Computed values

(V_O + 2H) defect near the interface of HfO2 with the GaN(0001) substrate, a-HfO2/GaN(0001) Ga-face, interface 1, 0.8 Å into the a-HfO2
functional: DFT (r2SCAN)
remark: one site in one model; includes a wider rearrangement of the stack; a lower structure may be missing; not checked against measurements
binding energy (positive if bound) relative to 2 separate atoms of interstitial H 4.6 Å into the amorphous HfO2 (Fermi level at mid-gap of GaN): -0.23 eV